monoclinic Zn2MnSe3 (space group Cc, monoclinic) by r2SCAN and PBEsol+U => position of the strongest infrared absorption band 199 1/cm, intensity of the strongest infrared line 175 km/mol, sum of infrared (IR) band intensities 1016 km/mol, highest polar LO phonon frequency 249 1/cm
V2O5 (space group Pnma), at 300 K by r2SCAN+rVV10 => lattice thermal conductivity 4.0 W/m-K, lattice thermal conductivity κ_pure of isotopically pure material 4.0 W/m-K, lattice thermal conductivity of a polycrystal with 100 nm grains 3.2 W/m-K, lattice thermal diffusivity 1.7 mm²/s, isochoric volumetric heat capacity 2.37 MJ/(m³ K), anharmonic phonon line width in % of frequency (heat-capacity-weighted average) 2.5; vs measured: V2O5 (Pmmn): thermal conductivity = 4.4 W/(m K) (298 K)